Computed values

r2SCAN meta-GGA run on Au₂Pd₂V (space group #139) finished: elastic constant (C11) = 259 GPa, elastic constant (C12) = 90.3 GPa, elastic constant (C13) = 137 GPa, elastic constant (C33) = 203 GPa, elastic constant (C44) = 47.1 GPa, elastic constant (C66) = 21.9 GPa
r2SCAN meta-GGA run on Al₇Mg₅O₁₆ (space group #10) finished: elastic constant (C46) = 1.9 GPa